{"compound": "adsorbate-free Al(111) surface", "system": "ordered monolayer of the sulfonic acid C10H5F17O3S (R-SO3H → RSO3* + ½ H2, R = 1H,1H,2H,2H-perfluorodecyl), 2.9 molecules per nm², 1 per cell", "method": "r2SCAN+rVV10 on rev-vdW-DF2 geometries", "remark": "not checked against measurements; a thicker slab binds a little more weakly", "energy change per molecule on reaction of the gas with the uncoated surface (negative if energy is released) [eV]": -2.78}
{"compound": "ordered Hf₀.₅Zr₀.₅O₂", "space_group": "Pc", "system": "W-on-Hf substitution next to a Mg-on-Hf substitution, polar orthorhombic phase, Hf and Zr in alternate (001) planes, charge +1, spin 1/2, about C1 symmetry, nucleus: O with 2 Zr at 2.06 to 2.18 Å, 1 Hf at 2.07 Å and 1 Mg at 2.38 Å, 2.81 Å from the atom with the most spin", "method": "PBEsol on HSE06 geometries", "isotropic part of the ¹⁷O hyperfine tensor [MHz]": -2.94, "anisotropic ¹⁷O hyperfine coupling constant b (A∥ = a + 2b) [MHz]": -5.17, "¹⁷O nuclear quadrupole coupling e²Qq/h [MHz]": -1.32, "integrated spin magnetization in the atom's Voronoi volume [electrons]": 0.031}
{"compound": "free-standing ZrO₂ slab (parent phase: polar orthorhombic Pca21, orientation: (001), cation layers: 6)", "system": "polar axis c, 1×2 cell, with 2 × (OH⁻ added on the positive face and H⁺ added on the negative face), doped with 1 Mg for Zr and 1 O vacancy per 53 Å² cell, dopants in the outermost cation layer at the polarization's negative face", "method": "r2SCAN on r2SCAN+rVV10 geometries", "remark": "not checked against measurements", "ΔE_sol for host + rock-salt MgO → Mg-doped host + monoclinic ZrO₂ [eV per Mg]": -0.069}
{"compound": "monoclinic hafnium oxide", "system": "Ti-on-Hf substitution next to a C-on-O substitution, charge -1, spin 1/2, on the O site with 4 Hf at a mean 2.20 Å, about C1 symmetry, nucleus: Ti with 6 O at 1.93 to 2.36 Å and 1 C at 1.98 Å, part of the defect, 1.98 Å from the atom with the most spin", "method": "PBEsol on HSE06 geometries", "remark": "transition-metal guests' couplings missed their lab check; this charge is never the stable one; much of the isotropic part may be the PAW potential's error; the orbital term is left out, and may be large", "⁴⁷Ti Fermi contact term a_iso [MHz]": 1.86}
{"compound": "polar orthorhombic (Pca21) HfO₂ with Se on 6.25% of the anion sites", "system": "stress-free, Hf32O60Se4 cell", "method": "HSE06", "remark": "not checked against measurements", "direction-averaged optical permittivity": 4.94}
{"compound": "a-In–Ga–Zn–O with cation ratio In:Ga:Zn = 5:1:3", "system": "O atom (bonded to 3 In and 1 Zn; 3.05 Å from the defect) at interstitial H (charge -1; as a hydroxyl; nearest metals Zn at 2.4 Å, Zn at 2.5 Å, In at 2.7 Å, In at 3.0 Å and Zn at 3.1 Å)", "method": "HSE06 on r2SCAN geometries", "remark": "such values missed their lab check; a learned potential made the glass; it may ionize in a larger cell; metals trap two of the electrons, and in HSE06 such forms are almost never as stable as charge +1; the sign means little, as η is near 1", "C_Q(¹⁷O) [MHz]": 2.26}
{"compound": "the reaction Ti(N(CH3)2)3(Cp)* → Ti(N(CH3)2)3* + (Cp)* on Si-terminated C54-TiSi2(111) precovered with 8.8 Si per nm²", "system": "1.82 nm² cell", "method": "harmonic transition-state theory on RPBE//rev-vdW-DF2", "remark": "the search may have missed a lower arrangement of the layer; may be too fast, as any rise to the separated fragments isn't counted", "log10 of the reactive sticking coefficient at 300 °C": -19.4}
{"compound": "SF₆ adsorbed on the bare (111) facet of Ni", "system": "coverage 1.20 per nm², reacted: split into SF3 (on Ni) and 3 × F (on Ni), 3 S-F bonds opened", "method": "rev-vdW-DF2", "remark": "the same calculation in r2SCAN+rVV10 missed its lab check; other products may be lower", "reactive adsorption energy from the gas (negative if exothermic) [eV]": -2.65}
{"compound": "CdF2(111)", "system": "reaction Cd* + NH3(g) → Cd(NH3)* at a top Cd atom (originally bonded to 7 F), 1.50 nm² cell", "method": "RPBE//r2SCAN+rVV10", "remark": "not checked against measurements", "reaction energy of the ligand's uptake [eV]": -0.60}
{"compound": "CuAu-I ordered InGaAs2", "space_group": "P-4m2", "system": "Si on In's site next to a vacancy of Ga, In and Ga in alternate (001) planes (the real alloy is mostly random), charge -2, atom: As with 1 Ga at 2.43 Å and 2 In at 2.59 to 2.60 Å, 2.2 Å from the defect", "method": "r2SCAN ΔSCF", "remark": "such values missed their lab check; one k-point can split like atoms by about 0.3 eV", "As 3d XPS chemical shift relative to the defect-free host [eV]": -1.03, "initial-state component of the arsenic 3d XPS chemical shift, referenced to the defect-free host [eV]": -1.00, "screening contribution to the As 3d binding-energy shift with respect to the pristine crystal [eV]": -0.03}
{"compound": "zinc blende Si₀.₅Ge₀.₅", "system": "Si vacancy next to a Sn-on-Ge substitution, an ordered alloy, charge -1, spin 1/2, about Cs symmetry, nucleus: Ge with 3 Si at 2.39 to 2.45 Å and 1 Sn at 3.02 Å, with the most spin, mean of 2 alike", "method": "HSE06", "remark": "sensitive to the k-mesh; the isotropic part lacks core polarization", "⁷³Ge Fermi contact hyperfine interaction [MHz]": -90.3, "⁷³Ge axial hyperfine parameter b (defined by A∥ = a + 2b) [MHz]": -9.73}
{"compound": "TaP", "space_group": "I41md", "system": "free-standing 1.57 nm diameter [110] nanowire, 58 atoms per repeat, as Ta29P29, 300 K, current along the wire", "method": "r2SCAN", "remark": "not checked against measurements; partly reconstructed from the ideal cut; magnetic here, unlike the bulk, perhaps spuriously; another spin state competes", "ballistic conductance [G₀]": 4.83, "specific ballistic conductance G_b/A [×10¹⁵ S/m²]": 0.193, "bulk-normalized ballistic conductance per area": 3.57, "conductivity normalised by its bulk value at the same constant τ": 1.34, "percentage of ballistic conductance carried by majority-spin electrons [%]": 49}